Q: What does ωB97M-V/SMD//B3LYP-D4 with no outer waters give for the aqueous [Ga(C7H6N2)(OH)(H2O)4]²⁺ ion (octahedral, singlet, ligand bound by 1 ring N, protonated at ring N; ligand, in any protonation state: benzimidazole)?
A: The orbital energy of the HOMO is -9.172 eV, the energy of the lowest unoccupied molecular orbital (which may be diffuse) is 0.289 eV, the ΔG_solv (implicit solvent) is -893.2 kJ mol⁻¹ and the dipole moment relative to the centre of mass is 18.41 D.

Task: estimate the ωB97M-V/SMD//B3LYP-D4 with no outer waters result for [Ge(H3SiO4)2(OH)4]2- (solvent: water) (octahedral, singlet, ligand bound by 2 O, protonated at O ×6; ligand, in any protonation state: silicate).
Answer: orbital energy of the HOMO -9.971 eV, energy of the lowest unoccupied molecular orbital (which may be diffuse) 0.638 eV, ΔG_solv (implicit solvent) -795.4 kJ mol⁻¹ and dipole moment relative to the centre of mass 5.52 D

Task: estimate the ωB97M-V/SMD//B3LYP-D4 with no outer waters result for the aqueous [TiO(C4H6O5)(H2O)4]²⁺ ion (distorted octahedral, singlet, ligand bound by 1 carboxyl O, protonated at alcohol O and carboxyl O ×2; ligand, in any protonation state: L-malate).
Answer: orbital energy of the HOMO -11.226 eV, energy of the lowest unoccupied molecular orbital (which may be diffuse) -0.057 eV, ΔG_solv (implicit solvent) -866.7 kJ mol⁻¹ and dipole moment relative to the centre of mass 9.61 D

Task: estimate the ωB97M-V/SMD//B3LYP-D4 with no outer waters result for Fe(C3H3O4)(H2O)5⁺ (aq) (octahedral, quintet, ligand bound by 1 carboxyl O, protonated at carboxyl O; ligand, in any protonation state: malonate).
Answer: orbital energy of the HOMO -8.625 eV, energy of the lowest unoccupied molecular orbital (which may be diffuse) 0.459 eV, ΔG_solv (implicit solvent) -363.2 kJ mol⁻¹ and dipole moment relative to the centre of mass 15.30 D

Task: estimate the ωB97M-V/SMD//B3LYP-D4 with no outer waters result for the aqueous [La(C2HO4)(H2O)7]²⁺ ion (capped square antiprismatic, singlet, ligand bound by 2 carboxyl O, protonated at carboxyl O; ligand, in any protonation state: oxalate).
Answer: orbital energy of the HOMO -10.440 eV, energy of the lowest unoccupied molecular orbital (which may be diffuse) 0.284 eV, ΔG_solv (implicit solvent) -998.9 kJ mol⁻¹ and dipole moment relative to the centre of mass 20.67 D

Task: estimate the ωB97M-V/SMD//B3LYP-D4 with no outer waters result for the aqueous [Zr(C2H4NO2)(C2H5NO2)(OH)(H2O)3]²⁺ ion (pentagonal bipyramidal, singlet, ligand bound by 1 amine N and 2 carboxyl O, protonated at amine N; ligand, in any protonation state: glycinate).
Answer: orbital energy of the HOMO -10.568 eV, energy of the lowest unoccupied molecular orbital (which may be diffuse) 0.445 eV, ΔG_solv (implicit solvent) -989.7 kJ mol⁻¹ and dipole moment relative to the centre of mass 29.15 D